Calculated properties

RPBE ΔSCF on r2SCAN+rVV10 geometries predicts that an O atom (bonded to O, and to 2 Cu of the surface; one of 2 alike) of intact adsorbed O3 on bare Cu(111) (coverage 1.14 per nm²) (remark: not checked against measurements; at best metastable, as a reacted form is lower) has an O 1s binding energy shift relative to O bonded to O in gas-phase O₃, after adding the work function of the adsorbate-free surface of -6.20 eV.
LAK ΔSCF on r2SCAN geometries gives an In atom (neighbours O at 2.03, 2.12, 2.25, 2.26 and 2.59 Å; H at 1.96 Å; nearest metal Ga at 2.95 Å; 1.96 Å from the defect) at an O vacancy holding two H (charge +2; as one H on metal and a hydroxyl; the missing O was bonded to 2 In and 1 Zn; nearest metals In at 2.0 Å, In at 2.1 Å, Zn at 2.3 Å, In at 3.2 Å and Zn at 3.3 Å) in amorphous mixed oxide of indium, gallium and zinc in the atomic proportions 5:1:3 (remark: not checked against measurements; a learned potential made the glass; without the cell's charged background, about 0.2 eV higher per unit of positive charge) an In 3d chemical shift in binding energy, referenced to the average of all In sites in the defect-free film of 0.74 eV.
LC-ωPBE-D3(BJ)/SMD//B3LYP-D4 gives the aqueous oxidation of the Ge-Ge bond of GeH(SiH3)2-GeH3 (a cluster model of SiGe) by HO2⁻ (with 3 extra water molecules treated explicitly, 1 mol L⁻¹ etchant, oxidation via a multistep mechanism) (remark: this method missed its lab check; the change with temperature is unreliable; ωB97M-V's barriers for Ge and SiGe are far above those from measured etch rates) a log10 of the Eyring rate constant per bond (s⁻¹) at 80 °C and 1 M etchant of -10.9.
optB86b-vdW predicts that a parallel bilayer of H-WTe2 on H-MoTe2 midway between AbA BcB and AbA CaC stacking (stacking listed bottom to top, anions in uppercase, layers strained to a common in-plane lattice constant) (remark: not checked against measurements; sensitive to the choice of valence shells) has an energy relative to AbA BcB stacking of 20.37 meV per unit cell and a vertical distance between the nearest atomic planes of adjacent layers of 3.605 Å.
r2SCAN+rVV10 gives a free-standing Hf₀.₅Zr₀.₅O₂ slab (parent phase: monoclinic P21/c, orientation: (110), cation layers: 16) (layered order with Hf and Zr each on every other plane, no surface passivation) (remark: not checked against measurements) an average nearest-neighbour bond length in cation plane 1 starting from the higher-vacuum-level face of 2.070 Å, an average nearest-neighbour bond length in cation plane 2 starting from the higher-vacuum-level face of 2.129 Å, an average nearest-neighbour bond length in cation plane 3 starting from the higher-vacuum-level face of 2.126 Å, an average nearest-neighbour bond length in cation plane 4 starting from the higher-vacuum-level face of 2.132 Å, an average nearest-neighbour bond length in cation plane 5 starting from the higher-vacuum-level face of 2.133 Å and an average nearest-neighbour bond length in cation plane 6 starting from the higher-vacuum-level face of 2.134 Å.
r²SCAN gives an O atom (bonded to 1 In, 1 Ga and 1 Zn; 3.31 Å from the defect) at an O vacancy holding one H (charge +1; as H on metal; the missing O was bonded to 2 In and 1 Ga; nearest metals Ga at 1.9 Å, In at 2.4 Å, In at 2.9 Å, Zn at 3.3 Å and Zn at 4.0 Å) in amorphous InGaZnO4 of low density (4.75 g/cm³) (remark: such values missed their lab check; a learned potential made the glass) a C_Q(¹⁷O) of 5.75 MHz and a ηQ of 0.82.
HSE06 on r2SCAN geometries gives an O atom (bonded to 4 In at 2.10 to 2.28 Å) in amorphous mixed oxide of indium, gallium and zinc in the atomic proportions 2:1:2 (no defects, quench #2) (remark: such values missed their lab check; a learned potential made the glass) a C_Q(¹⁷O) of -1.00 MHz.
PBEsol (partly with r2SCAN force constants) + T-matrix and Boltzmann transport gives an antimony dopant on a gallium site in β-gallium oxide (1×10²⁰ defects per cm³ on octahedral gallium sites, each of charge +2, ignoring scattering by free electrons and holes) (remark: the same calculation in r2SCAN missed its lab check on dopants that give free carriers) an average phonon-defect relaxation rate 1/τ at 1.5 THz, mass mismatch only of 0.34 ns⁻¹, an average phonon-defect relaxation rate 1/τ at 2 THz, mass mismatch only of 1.6 ns⁻¹, an average phonon-defect relaxation rate 1/τ at 3 THz, mass mismatch only of 17 ns⁻¹, an average phonon-defect relaxation rate 1/τ at 4 THz, mass mismatch only of 27 ns⁻¹ and an average phonon-defect relaxation rate 1/τ at 6 THz, mass mismatch only of 12 ns⁻¹.
r2SCAN+rVV10 gives a full inhibitor layer of trimethoxy(propyl)silane (bound by Si(nPr)(OMe)3 + H* → SiC5H13O2* + CH4O) on amorphous SiO2 with 4.1 OH per nm² (1.45 nm² cell, 2.8 molecules per nm²) (remark: one patch of a glass that a learned potential made; the slab has a lower form; this layer may not form) an energy of the highest occupied electronic state of the slab with respect to the vacuum level of -6.47 eV and a vacuum-referenced conduction band minimum (CBM) of the slab of -1.16 eV.
r²SCAN predicts that F on O's site in amorphous In-Ga-Zn oxide (In:Ga:Zn = 2:1:1) (charge +1, as a fluoride ion, with F bonded to Ga at 1.98 Å, In at 2.09 Å) (remark: a learned potential made the glass) has an ω_max of the defect (harmonic, host fixed) of 432 cm-1 and an atoms-in-molecules (AIM) charge on that fluorine atom of -0.78 e.
a collision-limit estimate on r2SCAN-D4//PBE0-D3(BJ) gives the gas-phase reaction Si(NMe2)3(OH) → Si(NMe2)2(OH) + NMe2 (remark: not checked against measurements) an upper bound on log10(k∞/s⁻¹) at 200 °C of -21.1, an upper bound on log10(k∞/s⁻¹) at 300 °C of -13.9 and an upper bound on log10(k∞/s⁻¹) at 400 °C of -8.8.
PBEsol on HSE06 geometries predicts that Se on Si's site next to a vacancy of Si in diamond cubic Si in Fd-3m (charge -1, spin 1/2, about Cs symmetry, nucleus: Si with 4 Si at 2.36 to 2.38 Å, 6.22 Å from the atom with the most spin, mean of 2 alike) (remark: not a gapped ground state in this method; sensitive to the k-mesh) has an atomic spin population (Voronoi partitioning) of 0.010 electrons.